DFT results

TaW2MoC4 in Pmm2 by DFT (PBEsol) => bulk modulus K 372 GPa
BaS3 (barium trisulfide) in P-421m, biaxial ε∥ = -1%, (110) plane by DFT (PBEsol) => bulk modulus K 44 GPa